Calculated properties

Task: estimate the r2SCAN+rVV10 with HSE06 band edges result for the YOF(0001) [R-3m]/Sr2TiO4(001) [I4/mmm] interface.
Answer: band offset VBM(film) − VBM(substrate) -2.38 eV and band offset CBM(film) − CBM(substrate) 0.746 eV

Q: What does r2SCAN+rVV10 with HSE06 band edges give for the GaS(0001) [P63/mmc]/Sc2O2S(0001) [P63/mmc] interface?
A: The band offset VBM(film) − VBM(substrate) is -0.721 eV and the band offset CBM(film) − CBM(substrate) is -1.69 eV.

Task: estimate the r2SCAN+rVV10 with HSE06 band edges result for Pnma MoO3(100) on R3m MoS2(0001).
Answer: band offset VBM(film) − VBM(substrate) -2.35 eV and band offset CBM(film) − CBM(substrate) -0.562 eV

Q: What does r2SCAN+rVV10 with HSE06 band edges give for the SrCO3(001) [Pnma]/CuGaS2(101) [I-42d] interface?
A: The band offset VBM(film) − VBM(substrate) is -1.67 eV and the band offset CBM(film) − CBM(substrate) is 2.55 eV.

Q: What does r2SCAN+rVV10 with HSE06 band edges give for the CsS(011) [Immm]/CaSnO3(001) [Pnma] interface?
A: The band offset VBM(film) − VBM(substrate) is 2.39 eV and the band offset CBM(film) − CBM(substrate) is 0.882 eV.

Q: What does r2SCAN+rVV10 with HSE06 band edges give for the ThO2(110) [Fm-3m]/AlP(110) [F-43m] interface?
A: The band offset VBM(film) − VBM(substrate) is -3.05 eV and the band offset CBM(film) − CBM(substrate) is 0.715 eV.

Task: estimate the r2SCAN+rVV10 with HSE06 band edges result for P63/mmc WS2(0001) on P-3m1 MgO2H2(0001).
Answer: band offset VBM(film) − VBM(substrate) 0.518 eV and band offset CBM(film) − CBM(substrate) -4.52 eV

Q: What does r2SCAN+rVV10 with HSE06 band edges give for the BiOBr(001) [P4/nmm]/CaTiO3(010) [Pnma] interface?
A: The band offset VBM(film) − VBM(substrate) is -0.836 eV and the band offset CBM(film) − CBM(substrate) is -1.97 eV.

Task: estimate the r2SCAN+rVV10 with HSE06 band edges result for the SnO2(101) [P42/mnm]/MoS2(0001) [P63/mmc] interface.
Answer: band offset VBM(film) − VBM(substrate) -2.50 eV and band offset CBM(film) − CBM(substrate) -1.09 eV

Q: What does r2SCAN+rVV10 with HSE06 band edges give for F-43m InP(110) on Cmcm BaPdS2(110)?
A: The band offset VBM(film) − VBM(substrate) is 0.178 eV and the band offset CBM(film) − CBM(substrate) is 0.358 eV.

Task: estimate the r2SCAN+rVV10 with HSE06 band edges result for the NaCl(100) [Fm-3m]/CoAsS(100) [Pca21] interface, fit 2.
Answer: band offset VBM(film) − VBM(substrate) -2.00 eV and band offset CBM(film) − CBM(substrate) 2.90 eV

Q: What does r2SCAN+rVV10 with HSE06 band edges give for the YPO4(100) [I41/amd]/BaZnO2(10-10) [P3121] interface?
A: The band offset VBM(film) − VBM(substrate) is -0.813 eV and the band offset CBM(film) − CBM(substrate) is 3.08 eV.

Q: What does r2SCAN+rVV10 with HSE06 band edges give for Fm-3m NaI(100) on F-43m Li2AgSb(110)?
A: The band offset VBM(film) − VBM(substrate) is -3.78 eV and the band offset CBM(film) − CBM(substrate) is 0.0275 eV.

Q: What does r2SCAN+rVV10 with HSE06 band edges give for the ZnO(10-10) [P63mc]/SiO2(110) [I-42d] interface?
A: The band offset VBM(film) − VBM(substrate) is 2.57 eV and the band offset CBM(film) − CBM(substrate) is -2.73 eV.

Task: estimate the r2SCAN+rVV10 with HSE06 band edges result for the CaSnO3(001) [Pnma]/SiGe(110) [F-43m] interface, fit 2.
Answer: band offset VBM(film) − VBM(substrate) -3.16 eV and band offset CBM(film) − CBM(substrate) 0.0386 eV

Q: What does r2SCAN+rVV10 with HSE06 band edges give for the SrF2(110) [Fm-3m]/AlInP2(112) [P-4m2] [zincblende (110)] interface, fit 2?
A: The band offset VBM(film) − VBM(substrate) is -5.45 eV and the band offset CBM(film) − CBM(substrate) is 1.43 eV.